Calculated properties

Task: estimate the PBE+U result for Mn4InGaO7 (P63/mmc).
Answer: magnetization M 0.00 Bohr magnetons per atom